* rhombohedral Mn2CrGeS6 in R3, No. 146, ε = +4.5% along [0001], all other strain components zero: HISS magnetic moment 1.07 Bohr magnetons per atom
* trigonal Na2MnF6 in P-31m, No. 162: DFT-PBEsol magnetic moment 0.33 Bohr magnetons per atom
* orthorhombic Nb2WVO8 in Cmmm, No. 65: r2SCAN+D3(BJ) (remark: not the ground state) magnetic moment 0.24 Bohr magnetons per atom
* NiRu3Co2 in Amm2, +4.5% biaxial strain in the (100) plane, other dimensions held: DFT-PBEsol magnetic moment 0.45 Bohr magnetons per atom
* NpF4 in I41/amd: PBEsol+SOC magnetic moment 0.53 Bohr magnetons per atom
* tetragonal Sc2CrCo9 in P4/mmm, No. 123: DFT-PBEsol (remark: doubtful) magnetic moment 0.66 Bohr magnetons per atom
* Ce2GeCl2 in P-3m1, at 2 GPa: PBEsol+SOC magnetic moment 0.34 Bohr magnetons per atom
* tetragonal CrAg5P in P4/mmm, No. 123, keeping the CrPd5P lattice: OFR2 magnetic moment 0.62 Bohr magnetons per atom
* MnCo3Ga2 in P-3m1, at 6 GPa: DFT-r2SCAN magnetic moment 0.81 Bohr magnetons per atom
* trigonal Fe2Co in P-3m1, No. 164: HSE12s magnetic moment 2.64 Bohr magnetons per atom
* tetragonal Gd2CoAl4Si2 in I4/mmm, No. 139: DFT-r2SCAN magnetic moment 1.61 Bohr magnetons per atom
* rhombohedral LaCuF6 in R-3m, No. 166: r2SCANh magnetic moment 0.25 Bohr magnetons per atom